When a Ba-for-K substitution (Ba_K) (site 2 of 2) in Cl6K2SnSr (#146) (1 in 6) is calculated with LDA, the net spin magnetic moment per cell is 1 μ_B and the highest spin moment of any atom is 0.348 μ_B.
When a vanadium-for-Ti substitution in In5Ti2 (#127) (1 in 8) is calculated with r2SCAN+rVV10, the ΔE_sub is 0.9 eV.
We ran GGA-PBEsol on a (100)-oriented magnesium telluride surface (#136) (7.8 Å film) and found that its surface energy per unit area is 0.1 J m⁻².
We ran AM05 on a (001)-oriented Ag5Au6In surface (#71) (12.2 Å film) (remark: doubtful) and found that its electronic density of states near the Fermi level (within about 0.2 eV) is 0.320 states/eV per atom.
We ran PET-OMAD-S (machine-learned potential) on KTlI2 (C2/m) and found that its volume is 42 Å³ per atom.
When a (101)-oriented Cu2Pd3 surface (#123) (10.8 Å film) is calculated with r²SCAN, the surface energy per unit area is 1.8 J m⁻².
We ran r²SCAN on a Sc-for-Nb substitution (Sc_Nb) (5-fold site) in Ba2Nb5O9 (#123) (1 in 10) and found that its lattice parameter a is 4.176 Å, its c lattice constant is 12.33 Å, its doped-site bond distance d_avg, averaged over the 5 nearest neighbours is 2.087 Å and its relative change in mean atomic volume is 0.542 %.
When a (10-10)-oriented Ag7Pd2 surface (#162) (8.5 Å film) is calculated with r²SCAN, the nearest-neighbor distance averaged over all atoms is 2.776 Å, the z_max − z_min of the slab's atomic positions is 7.080 Å and the shortest interatomic distance is 2.697 Å.
When a (10-10)-oriented slab of CoGeNi (about 11 Å thick (on the ordered crystal's own axes)) is calculated with BEEF-vdW (remark: doubtful), the electron work function is 5.0 eV.
We ran r²SCAN on Li2O6RuSn (#34) and found that its total magnetic moment per atom is 0.2 μ_B/atom.
When a neutral Ga vacancy (site 2 of 2) in InGa6As7 (R3) (28-atom cell, from the pure elements) is calculated with GGA-PBEsol (remark: doubtful), the ΔE_f is 3.3 eV.
We ran HSE06+D3(BJ) on a neutral S vacancy (V_S) (site 5 of 9) in Hf4S9TeZr (#156) (45-atom cell) and found that its electronic density of states near the Fermi level (within about 0.4 eV) is 0.239 states/eV per atom.
When a neutral Y antisite on the Cu site (Y_Cu) (9-fold site) in Cu2YZn (#62) (32-atom cell) is calculated with LDA, the electronic density of states near the Fermi level (within about 0.4 eV) is 0.542 states/eV per atom.
We ran r2SCAN+SOC on a (100)-oriented LaRhSi2 surface (#11) (8.8 Å film) and found that its electron work function is 2.7 eV.
We ran r2SCAN+D3(BJ)-ATM on Al5AsGaP5 (#1) and found that its electron effective mass m* is 0.32 m₀.
We ran GAM on a (001)-oriented orthorhombic perovskite O3ScV surface (10.0 Å film) and found that its highest spin moment of any atom is 1.892 μ_B.